Task: estimate the HSE06 result for a pair made of a substitutional Sn dopant and a substitutional Au dopant in Si (Q = 0, S = 1/2, point group ~Cs).
Answer: total spin population on the Au atoms 0.17 electrons, total spin population on the Si atoms 0.82 electrons and total spin population on the Sn atoms 0.00 electrons

Task: estimate the r2SCAN on HSE06 geometries result for the Au interstitial in 4H-SiC (space group P63mc, #186) (4H, charge state 0, S = 1/2, approximately C1 symmetry) (remark: this charge is never the stable one).
Answer: total spin population on the Au atoms 0.01 electrons, total spin population on the C atoms 0.39 electrons and total spin population on the Si atoms 0.60 electrons

Q: What does PBEsol on HSE06 geometries give for Au on Ti's site in tetragonal SrTiO3 (space group I4/mcm) (charge 0, spin 1/2, about C1 symmetry) (remark: this charge is never the stable one; some of the distortion may be the host's own)?
A: The total spin population on the Au atoms is 0.38 electrons, the total spin population on the O atoms is 0.52 electrons, the total spin population on the Sr atoms is -0.01 electrons and the total spin population on the Ti atoms is 0.11 electrons.

Task: estimate the PBEsol on HSE06 geometries result for Au on Ga's site in wurtzite GaN (space group P63mc) (charge 0, spin 1, about Cs symmetry) (remark: the ground state is unsure).
Answer: total spin population on the Au atoms 0.59 electrons, total spin population on the Ga atoms 0.07 electrons and total spin population on the N atoms 1.34 electrons